{"formula": "α-cristobalite SiO2(101) with 4.9 single silanols per nm²", "case": "reaction O-MoCl4* + H2O2 → O-MoCl3(OOH)* + HCl (co-reactant's ligand exchange; following O-H* + MoCl5 → O-MoCl4* + HCl; the grafted Mo is bonded to one O of the surface), 1.63 nm² cell", "xc": "r2SCAN+rVV10", "remark": "not checked against measurements; other bonds change too", "reaction energy (from the separated reactants to the separated products) [eV]": -0.05, "reaction energy (from the separated reactants to the adsorbed products, before desorption) [eV]": -0.59, "desorption energy of the gaseous product [eV]": 0.54}
{"formula": "gaseous MoEtCl", "case": "name: chloro(ethyl)molybdenum", "xc": "binary-encounter-Bethe (BEB) theory on G0W0 levels//ωB97X-D3(BJ)", "remark": "not checked against measurements", "total electron-impact ionization cross section at 70 eV [Å²]": 16.3, "total electron-impact ionization cross section at 100 eV [Å²]": 15.5, "total electron-impact ionization cross section at 200 eV [Å²]": 12.0, "total electron-impact ionization cross section at 500 eV [Å²]": 6.94, "total electron-impact ionization cross section at 1000 eV [Å²]": 4.17}